Calculated properties

When amorphous Si$_{0.58}$Al$_{0.42}$O$_{1.79}$ is calculated with r²SCAN (remark: a learned potential made the glass), the formation energy is -2.97 eV/atom.